Calculated properties

When a surface Al atom (bonded to 5 O, and to O of the adsorbate; 1.6 Å below the adsorbate-free surface's top heavy atom) beside intact adsorbed acetylacetone (enol) on hydroxylated α-Al2O3(1-102) surface with 4.1 terminal and 4.1 bridging OH groups per nm² (surface coverage 0.82 nm⁻²) is calculated with r2SCAN ΔSCF on r2SCAN+rVV10 geometries (remark: at best metastable, as a reacted form is lower), the Al 2p3/2 chemical shift referenced to the substrate's own Al 2p3/2 line is 0.10 eV, the Al 2p3/2 core-level shift excluding final-state screening, relative to the same line of the substrate is 0.00 eV and the final-state term of ΔE_B(Al 2p3/2) relative to the substrate peak is 0.10 eV.